{"compound": "Tl2CaPbO6", "space_group": "R3", "method": "r²SCAN", "Pb 6p PDOS per atom integrated over occupied states": 0.9, "band center ε_6p − E_VBM of occupied Pb states [eV]": -2.84, "O 2p PDOS per atom integrated over occupied states": 5.0, "band center ε_2p − E_VBM of occupied O states [eV]": -1.55}
{"compound": "melilite-type Sr2MnGe2O7", "method": "r²SCAN+U", "Bader volume averaged over Sr sites [Å^3]": 17.7, "Bader volume averaged over Mn sites [Å^3]": 12.1, "Bader volume averaged over Ge sites [Å^3]": 8.5, "Bader volume averaged over O sites [Å^3]": 16.9}